Within HSE06, a near-interfacial H_i defect in a heterostructure of HfO$_2$/SiO$_2$ on Si$_{0.75}$Ge$_{0.25}$(001) epitaxially strained to Si (0.7 Å into the amorphous SiO2 from interface 4, the lower (001) face of Si0.75Ge0.25 against SiO2, bonded to 1 O at charge +1, bonded to 1 Si at charge -1, Fermi level at the VBM of Si0.75Ge0.25, against H2 molecules) (remark: one site in one model; the defect moves or rebonds away from this site; not checked against measurements) is found to have a formation energy (q = 0) of 1.39 eV.
Within RPBE//rev-vdW-DF2, atomic H on Cl-precovered Mo(110) (8.0 Cl/nm²) (surface cell area 1.12 nm²) (remark: the same calculation in rev-vdW-DF2 missed its lab check on clean surfaces) is found to have an energy of formation from H$_2$(g) of -0.30 eV and a shift in adsorption energy vs. the clean surface (positive if weaker) of 0.28 eV.
CH$_3$N(C)CH$_2$CNCH$_3$ on Ni(111) was studied in rev-vdW-DF2 (remark: this method missed its lab check), where its formation energy relative to CH$_4$(g), NH$_3$(g) and H$_2$(g) equals 4.95 eV.
ScHCp2 adsorbed on Al/Sc-terminated Al3Sc(111) was studied in optB88-vdW//rev-vdW-DF2 (remark: the same calculation in rev-vdW-DF2 missed its lab check), where its formation energy relative to Sc(s), CH$_4$(g) and H$_2$(g) equals 7.47 eV.
Within HSE06 (relaxed in HSE06), a-In-Ga-O (In:Ga = 2:1) containing an Cl_i defect (where the charge -1 state is a chloride ion with Cl bound to one In at 2.51 Å and another at 2.53 Å, Fermi energy at the conduction band edge, relative to half a Cl$_2$ molecule) (remark: a learned potential made the glass; not checked against measurements; one site in one model) is found to have a defect formation energy, q = -1 of 0.13 eV.
Within optB88-vdW//rev-vdW-DF2, CCHCHCHCC adsorbed on Ru(10-15) (remark: the same calculation in rev-vdW-DF2 missed its lab check) is found to have an E$_f$ (vs. CH$_4$(g), H$_2$(g)) of 5.07 eV.
Within rev-vdW-DF2, Al(N(CH3)2)Cp adsorbed on Al-terminated RuAl(100) (remark: this method missed its lab check) is found to have a formation energy referenced to solid Al and gas-phase CH$_4$, NH$_3$ and H$_2$ of 5.83 eV.
Within HISS, a Si vacancy near the interface of SiO2 on 4H-SiC(11-20) (3.8 Å into the 4H-SiC from interface 2, at a site bonded to 4 C, Fermi level at the VBM of 4H-SiC, against Si) (remark: one site in one model; not checked against measurements) is found to have a formation energy (q = -1) of 10.01 eV, a formation energy (q = -2) of 12.74 eV, a formation energy (q = -3) of 16.00 eV and a formation energy (q = -4) of 19.86 eV.